Computed values

Q: What does DFT (r2SCAN) give for Pb2SnHgS4 (P2/m) (on the lattice of Pb2SnHgSe4)?
A: The computed band gap Eg is 0.00 eV.

Task: estimate the DD-RSH-CAM result for orthorhombic dilead silicate (Pb2SiO4) (Pnma) (at 2.5 GPa).
Answer: computed band gap Eg 4.96 eV

Task: estimate the HSE06+D3 result for orthorhombic C2Cl4N3P (Cmcm) (at 0.5 GPa).
Answer: computed band gap Eg 4.88 eV

Q: What does DFT (PBEsol) give for Al6Si5 (R-3c)?
A: The computed band gap Eg is 0.50 eV.

Task: estimate the PBE0 result for monoclinic IrInS4 (P2/m).
Answer: computed band gap Eg 1.98 eV

Task: estimate the DFT (PBEsol) result for orthorhombic silicon(IV) oxide (SiO2) (P212121).
Answer: computed band gap Eg 5.55 eV
In experiments on SiO2 (phase not stated), the band gap is 9.0 eV (indirect).

Q: What does evGW0@r²SCAN give for tetragonal Al2SnSe (I-42d) (at 4 GPa)?
A: The computed band gap Eg is 1.66 eV.

Task: estimate the PBE0 result for HgS (R3m).
Answer: computed band gap Eg 0.96 eV
In the lab, HgS (P3121) shows a band gap of 2.0 eV (red form).

Q: What does hybrid DFT (HSE06) give for Ac2SeTeBr2 (P-3m1)?
A: The computed band gap Eg is 1.29 eV.

Task: estimate the hybrid DFT (HSE06) result for tetragonal indium monobismuthide (InBi) (P4/nmm) (-1.2% biaxial strain in the (100) plane).
Answer: computed band gap Eg 0.00 eV

Task: estimate the sX-LDA result for trigonal ZrTaNb (P3m1).
Answer: computed band gap Eg 0.00 eV

Task: estimate the DFT (PBEsol) result for rhombohedral Co2Al5 (R-3m) (spins alternating (11-20) planes).
Answer: computed band gap Eg 0.00 eV

Q: What does DFT (r2SCAN) give for an ultrathin sheet of PbFBr?
A: The computed band gap Eg is 3.49 eV.

Task: estimate the hybrid DFT (HSE06) result for triclinic SrCaMoO5 (P1).
Answer: computed band gap Eg 4.43 eV

Task: estimate the HSE06+D3(BJ) result for triclinic Pb4H6Cl10Si4 (P-1) (-1.2% uniaxial strain along [100]).
Answer: computed band gap Eg 3.01 eV

Q: What does DFT-LDA give for orthorhombic Sc2TaCo (Imm2) (+2% biaxial strain in the (010) plane)?
A: The computed band gap Eg is 0.00 eV.

Q: What does DFT (r2SCAN) give for hexagonal PtZn2Si (P63/mmc)?
A: The computed band gap Eg is 0.00 eV.

Q: What does TPSS give for tetragonal ZrIrGa5 (P4/mmm)?
A: The computed band gap Eg is 0.00 eV.

Q: What does mTASK give for orthorhombic PbMg2Se2Te (Immm) (+2.25% uniaxial strain along [001])?
A: The computed band gap Eg is 1.94 eV.

Q: What does vdW-DF-cx give for tetragonal CuAl3P2Te2 (P-4m2)?
A: The computed band gap Eg is 0.63 eV.

Task: estimate the r²SCAN-L result for orthorhombic Ti2BN (Cmcm) (+1.5% uniaxial strain along [010]).
Answer: computed band gap Eg 0.00 eV

Q: What does DFT (r2SCAN) give for monoclinic Ag2SiSe3 (P21/c)?
A: The computed band gap Eg is 1.12 eV.

Q: What does evGW0@r²SCAN give for triclinic C12H24N2S2 (P-1) (at 4.5 GPa)?
A: The computed band gap Eg is 4.27 eV.

Task: estimate the TM result for tetragonal Zr2Ge (P4/nmm).
Answer: computed band gap Eg 0.00 eV

Q: What does hybrid DFT (HSE06) give for cubic ordered Hf0.5Zr0.5Fe2 (F-43m) (+1% uniaxial strain along [001])?
A: The computed band gap Eg is 0.00 eV.

Q: What does evGW@r²SCAN give for cubic Cs2LiInCl6 (Fm-3m) (on the lattice of Cs2LiFeCl6)?
A: The computed band gap Eg is 6.33 eV.

Task: estimate the hybrid DFT (HSE06) result for tetragonal CuAl3As2Se2 (P-4m2).
Answer: computed band gap Eg 2.08 eV

Task: estimate the hybrid DFT (HSE06) result for monoclinic CsRbI2O6 (Pm) (on the lattice of CsKI2O6).
Answer: computed band gap Eg 4.20 eV

Task: estimate the AM05 result for monoclinic LiRuO3 (P21/m).
Answer: computed band gap Eg 0.00 eV

Q: What does HSE12s give for cubic MnPtCoAl (F-43m)?
A: The computed band gap Eg is 0.00 eV.

Q: What does DFT-LDA give for trigonal barium silicide (-2% uniaxial strain along [1-100])?
A: The computed band gap Eg is 0.00 eV.
In experiments on unstrained BaSi2 (orthorhombic), the band gap is 1.3 eV (polycrystal, resistivity vs temperature).

Task: estimate the HSE06@PBE result for tetragonal ordered Cd0.5Zn0.5S (P-4m2) (-0.8% biaxial strain in the (110) plane).
Answer: computed band gap Eg 2.49 eV